Within DFT-r2SCAN, Au4SnSb [R3] (at 4 GPa) is found to have a volume of 20.0 Å3/atom.